## the reaction Cu(acac)2(g) + CH3CH2OH(g) → Cu(s) + 2 Hacac(g) + CH3CHO(g), Hacac: acetylacetone (enol), acac: acetylacetonate
rev-vdW-DF2 results
remark: this method missed its lab check, putting depositions too far uphill
reaction energy without zero-point or thermal corrections: -0.39 eV
free energy of reaction, ΔG_r, at 200 °C and a partial pressure of 1 bar for each gas: -1.34 eV
free energy of reaction, ΔG_r, at 300 °C and a partial pressure of 1 bar for each gas: -1.50 eV
free energy of reaction, ΔG_r, at 400 °C and a partial pressure of 1 bar for each gas: -1.67 eV

## the reaction W(CH3)6(g) + 3 CH3CH2OH(g) → W(s) + 3 CH3CHO(g) + 6 CH4(g)
r²SCAN+rVV10//rev-vdW-DF2 results
remark: this method missed its lab check, putting depositions too far uphill
reaction energy without zero-point or thermal corrections: -4.41 eV
free energy of reaction, ΔG_r, at 200 °C and a partial pressure of 1 bar for each gas: -7.98 eV
free energy of reaction, ΔG_r, at 300 °C and a partial pressure of 1 bar for each gas: -8.64 eV
free energy of reaction, ΔG_r, at 400 °C and a partial pressure of 1 bar for each gas: -9.29 eV

## reaction Pt(CH3)2(CO)2(g) + H2(g) → Pt(s) + 2 CO(g) + 2 CH4(g)
RPBE//rev-vdW-DF2 results
remark: this method missed its lab check, putting depositions too far uphill
reaction energy without zero-point or thermal corrections: -0.70 eV
free energy of reaction, ΔG_r, at 200 °C and a partial pressure of 1 bar for each gas: -1.84 eV
free energy of reaction, ΔG_r, at 300 °C and a partial pressure of 1 bar for each gas: -2.09 eV
free energy of reaction, ΔG_r, at 400 °C and a partial pressure of 1 bar for each gas: -2.32 eV

## reaction Ni(acac)2(g) + 4/3 Al(CH3)3(g) → Ni(s) + 4/3 Al(acac)(CH3)2(g) + 2/3 CH3C(CH2)OH(g) + 7/6 C2H4(g) + 1/3 CO2(g), acac: acetylacetonate
optB88-vdW//rev-vdW-DF2 results
remark: this method missed its lab check, putting depositions too far uphill
reaction energy without zero-point or thermal corrections: -1.94 eV
free energy of reaction, ΔG_r, at 200 °C and a partial pressure of 1 bar for each gas: -2.71 eV
free energy of reaction, ΔG_r, at 300 °C and a partial pressure of 1 bar for each gas: -2.86 eV
free energy of reaction, ΔG_r, at 400 °C and a partial pressure of 1 bar for each gas: -3.01 eV